Calculated properties

[rev-vdW-DF2//r²SCAN+rVV10] bare Ru(0001) slab, bis(ethylcyclopentadienyl)ruthenium adsorbed on a full inhibitor layer of benzoic acid (bound by PhCOOH → C7H5O2* + ½ H2; 1.9 per nm²), less one molecule per cell,, A = 1.57 nm² per cell (remark: not checked against measurements; the inhibitors move aside, over an unknown barrier): molecular ΔE_ads (negative for binding) = -2.13 eV